Simulation summary

Within AM05, La2ScAlO6 (P-6m2) is found to have a mh* (harmonic average over directions) of 2.304 m_e. Within r²SCAN, GeSi2O6 (C2) is found to have a theoretical minimum direct band gap of 5.743 eV. Cu3S4 (Fd-3m) was studied in GGA-PBEsol, where its enthalpy of formation equals -0.08 eV per atom. Within r²SCAN, TaNb2AsO10 (Pm) (at 16 GPa) is found to have a maximum first-shell Ta–neighbour separation r_max of 2.158 Å and a ΔV/V0 of -7.373 %. Within GGA-PBEsol, Cd3S2Se (I-4m2) is found to have an enthalpy of formation of -0.61 eV per atom. TiNiCu (I4mm) (+2% uniaxial strain along [110]) was studied in PET-OMat-S (machine-learned potential), where its volume per atom equals 13.1 Å³ per atom. Within DFT-LDA, TaMn (Cmmm) is found to have a total magnetic moment per atom of 0.15 μ_B/atom. Within GLLB-SC, SnSi3O8 (C2/m) is found to have a conduction-band effective mass of 0.43 m_e.